First-principles data

* VH2Cl6 [C2]: r²SCAN+U+rVV10 electron mass parallel to the c-axis 5.0 mₑ
* LiGdS2 [I41/amd]: DFT-r2SCAN magnetization M 0.00 Bohr magnetons per atom
* C9H18S2Te [P21]: r²SCAN+rVV10 energy separation between the two highest valence bands 0.00 eV
* Ti2TaMo [F-43m]: DFT-r2SCAN absolute value of the spin moment μS at the Mo site (SOC included) 0.27 μ_B, net spin magnetic moment including spin–orbit interaction 2.19 μB per formula unit